Computed values

* amorphous InGaZnO4 generated with a cooling rate of 270 K/ps, O atom (bonded to 1 Ga and 2 Zn; 3.35 Å from the defect) at an O vacancy (charge +2; the missing O was bonded to 2 In and 1 Ga; nearest metals Ga at 2.1 Å, In at 2.4 Å, In at 2.8 Å, Ga at 3.5 Å and In at 3.8 Å): DFT-r2SCAN (remark: not checked against measurements; a learned potential made the glass; includes a lasting rearrangement of the glass; without the cell's charged background, about 0.2 eV higher per unit of positive charge; with the core hole its sign may differ) initial-state ΔBE(O 1s) vs. the O mean in the defect-free film 0.07 eV, initial-state chemical shift of the O 1s XPS binding energy from the same atom's defect-free value 0.47 eV